Computed values

When HCOO adsorbed on Rh(111) precovered with 1.9 (EtCp) per nm² (1.57 nm² cell) is calculated with optB88-vdW//rev-vdW-DF2 (remark: the same calculation in rev-vdW-DF2 missed its lab check on clean surfaces), the energy of formation from H₂O(g), CH₄(g) and H₂(g) is 0.89 eV.
When CH₃CNCH₃ on η2-CuAl(001), Al/Cu termination, axes chosen so that b < c < a is calculated with optB88-vdW//rev-vdW-DF2 (remark: the same calculation in rev-vdW-DF2 missed its lab check), the energy of formation from CH₄(g), NH₃(g) and H₂(g) is 1.82 eV.
We ran HISS on one added water molecule, intact or split into two hydroxyls, in amorphous Ga-Zn oxide (Ga:Zn = 1:1) (at a site beside a void where it rests at charge 0 as two hydroxyls, with O bonded to Zn at 2.01 Å, Zn at 2.04 Å, Zn at 2.07 Å, and O bonded to Zn at 1.95 Å, Zn at 1.97 Å, Zn at 2.15 Å, Fermi level at the conduction band minimum, against water vapour) (remark: a learned potential made the glass; not checked against measurements, and a related check on crystals missed; without dispersion; one site in one model; includes a lasting rearrangement of the glass) and found that its energy required to form the defect in charge state 0 is -1.62 eV.
We ran optB88-vdW//rev-vdW-DF2 on Rh(CH₂CHCH₂)(ads) on (Al,Rh)-terminated RhAl(110) with preadsorbed Al (11.9 nm⁻²) (lateral cell area: 1.01 nm²) (remark: the same calculation in rev-vdW-DF2 missed its lab check on clean surfaces) and found that its E_f [reference phases: Rh(s), CH₄(g), H₂(g)] is 0.67 eV.